Computed values

ωB97M-V//ωB97X-D3(BJ) run on gas-phase ion-pair formation e⁻ + CH2OMe → HCHO⁺ + CH3⁻ + e⁻, parent molecule: methoxymethyl radical (remark: not checked against measurements) finished: thermochemical threshold E_th(0 K) = 11.08 eV
r2SCAN-D4//ωB97X-D3(BJ) run on gas-phase DEA reaction e⁻ + AlS → Al⁻ + S (remark: not checked against measurements) finished: thermochemical threshold E_th(0 K) = 3.82 eV
CCSD(T)//ωB97X-D3(BJ) run on the gas-phase dissociative ionization e⁻ + CO2 → CO + O⁺ + 2 e⁻ (remark: not checked against measurements) finished: thermochemical threshold E_th(0 K) = 18.85 eV
PBE0-D3(BJ)//ωB97X-D3(BJ) run on Br⁻ production by DEA to gas-phase NbBr4 with NbBr3 as the neutral fragment (remark: not checked against measurements) finished: thermochemical threshold E_th(0 K) = 0.26 eV
B2GP-PLYP-D3(BJ)//ωB97X-D3(BJ) run on gas-phase dissociative electron attachment e⁻ + InH2Et → InH2 + C2H5⁻ (remark: not checked against measurements) finished: thermochemical threshold E_th(0 K) = 2.82 eV
B2GP-PLYP-D3(BJ)//ωB97X-D3(BJ) run on gas-phase dissociative ionization e⁻ + SiMe2(OSiMe3)2 → SiMe2(OSiMe3) + OSiMe3⁺ (rearranged) + 2 e⁻, parent molecule: octamethyltrisiloxane (remark: not checked against measurements) finished: thermochemical threshold E_th(0 K) = 12.01 eV
CCSD(T)//ωB97X-D3(BJ) run on the gas-phase dissociative electron attachment e⁻ + Al(OiPr)2 → Al(OiPr) + OiPr⁻ (remark: not checked against measurements) finished: thermochemical threshold E_th(0 K) = 1.01 eV
PBE0-D3(BJ)//ωB97X-D3(BJ) run on gas-phase dissociative ionization e⁻ + GaCl2(NEt2) → GaCl(NEt2)⁺ + Cl + 2 e⁻ (remark: not checked against measurements) finished: thermochemical threshold E_th(0 K) = 10.98 eV
r2SCAN-D4//ωB97X-D3(BJ) run on Cl-loss channel forming TiCl(NH2)⁻ in DEA to gaseous TiCl2(NH2) (remark: not checked against measurements) finished: thermochemical threshold E_th(0 K) = 4.31 eV
PBE0-D3(BJ)//ωB97X-D3(BJ) run on electron-induced dipolar dissociation of gaseous CH3CHF into H⁻ and CH3CF⁺, parent molecule: 1-fluoroethyl radical (remark: not checked against measurements) finished: thermochemical threshold E_th(0 K) = 12.03 eV
PBE0-D3(BJ)//ωB97X-D3(BJ) run on gas-phase dissociative ionization e⁻ + Bi(vinyl)2 → Bi(vinyl) + C2H3⁺ + 2 e⁻ (remark: not checked against measurements) finished: thermochemical threshold E_th(0 K) = 10.89 eV
ωB97M-V//ωB97X-D3(BJ) run on gas-phase dissociative electron attachment e⁻ + ZrMeF → ZrMe⁻ + F (remark: not checked against measurements; a ground state's spin is unsure) finished: thermochemical threshold E_th(0 K) = 6.03 eV
PBE0-D3(BJ)//ωB97X-D3(BJ) run on gas-phase dissociative ionization e⁻ + TiCl(OMe) → Ti(OMe) + Cl⁺ + 2 e⁻ (remark: not checked against measurements; a ground state's spin is unsure) finished: thermochemical threshold E_th(0 K) = 18.18 eV
ωB97M-V//ωB97X-D3(BJ) run on the gas-phase dissociative ionization e⁻ + BMe2(NEtMe) → BMe2 + NEtMe⁺ (rearranged) + 2 e⁻ (remark: not checked against measurements) finished: thermochemical threshold E_th(0 K) = 10.48 eV
CCSD(T)//ωB97X-D3(BJ) run on the gas-phase dissociative electron attachment e⁻ + SiClBr2I → SiClBrI + Br⁻ (remark: not checked against measurements) finished: thermochemical threshold E_th(0 K) = 0.47 eV
PBE0-D3(BJ)//ωB97X-D3(BJ) run on Br⁻ production by DEA to gas-phase GaBr3(CO) with GaBr2(CO) as the neutral fragment (remark: not checked against measurements) finished: thermochemical threshold E_th(0 K) = 0.31 eV
CCSD(T)//ωB97X-D3(BJ) run on gas-phase ion-pair formation e⁻ + Sn(O)Me → SnMe⁺ + O⁻ + e⁻ (remark: not checked against measurements) finished: thermochemical threshold E_th(0 K) = 9.04 eV
PBE0-D3(BJ)//ωB97X-D3(BJ) run on electron-induced dipolar dissociation of gaseous ReO2(NH2) into O⁻ and ReO(NH2)⁺ (remark: not checked against measurements) finished: thermochemical threshold E_th(0 K) = 13.57 eV
ωB97M-V//ωB97X-D3(BJ) run on the gas-phase dissociative electron attachment e⁻ + RuI(CO)4 → Ru(CO)4⁻ + I (remark: not checked against measurements) finished: thermochemical threshold E_th(0 K) = 0.25 eV
B2GP-PLYP-D3(BJ)//ωB97X-D3(BJ) run on gas-phase dissociative electron attachment e⁻ + InH2(NEt2) → InH(NEt2) + H⁻ (remark: not checked against measurements) finished: thermochemical threshold E_th(0 K) = 2.42 eV
ωB97M-V//ωB97X-D3(BJ) run on Br⁺ fragment ion production via e⁻ + InF2Br → InF2 + Br⁺ + 2e⁻ in the gas phase (remark: not checked against measurements) finished: thermochemical threshold E_th(0 K) = 14.78 eV
PBE0-D3(BJ)//ωB97X-D3(BJ) run on the gas-phase dissociative electron attachment e⁻ + AlBr3(PMe3) → AlBr2(PMe3)⁻ + Br (remark: not checked against measurements) finished: thermochemical threshold E_th(0 K) = 3.01 eV
r2SCAN-D4//ωB97X-D3(BJ) run on electron-induced dipolar dissociation of gaseous GeH3Cl into H⁻ and GeH2Cl⁺ (remark: not checked against measurements) finished: thermochemical threshold E_th(0 K) = 10.81 eV
ωB97M-V//ωB97X-D3(BJ) run on gas-phase dissociative ionization e⁻ + ScMe2 → ScMe + CH3⁺ + 2 e⁻ (remark: not checked against measurements; spin-contaminated) finished: thermochemical threshold E_th(0 K) = 12.27 eV
ωB97M-V//ωB97X-D3(BJ) run on the gas-phase dissociative ionization e⁻ + SiHFBrI → SiFBrI⁺ + H + 2 e⁻ (remark: not checked against measurements) finished: thermochemical threshold E_th(0 K) = 11.49 eV
CCSD(T)//ωB97X-D3(BJ) run on electron-induced dipolar dissociation of gaseous PdH2 into H⁻ and PdH⁺ (remark: not checked against measurements; a species has a lower, rearranged form) finished: thermochemical threshold E_th(0 K) = 8.87 eV
CCSD(T)//ωB97X-D3(BJ) run on H⁺ fragment ion production via e⁻ + Ge(O)H2 → Ge(O)H + H⁺ + 2e⁻ in the gas phase (remark: not checked against measurements) finished: thermochemical threshold E_th(0 K) = 16.59 eV
ωB97M-V//ωB97X-D3(BJ) run on SnH2⁺ (weakly bound adduct) + I⁻ channel in electron-impact dipolar dissociation of gas-phase SnH2I (remark: not checked against measurements) finished: thermochemical threshold E_th(0 K) = 6.43 eV
ωB97M-V//ωB97X-D3(BJ) run on GaF(g) + e⁻ → Ga(g) + F⁻(g) (remark: not checked against measurements) finished: thermochemical threshold E_th(0 K) = 2.63 eV
r2SCAN-D4//ωB97X-D3(BJ) run on gas-phase dissociative ionization e⁻ + nPrOH → CH3CH2CH2O⁺ (rearranged) + H + 2 e⁻, parent molecule: 1-propanol finished: thermochemical threshold E_th(0 K) = 10.37 eV
ωB97M-V//ωB97X-D3(BJ) run on ZrF(OH)2⁺ + OH⁻ channel in the electron-impact ion-pair dissociation of gas-phase ZrF(OH)3 (remark: not checked against measurements) finished: thermochemical threshold E_th(0 K) = 10.52 eV
r2SCAN-D4//ωB97X-D3(BJ) run on gas-phase DEA channel GaH(NH3) + e⁻ → GaH⁻ + NH3 (remark: not checked against measurements) finished: thermochemical threshold E_th(0 K) = 0.16 eV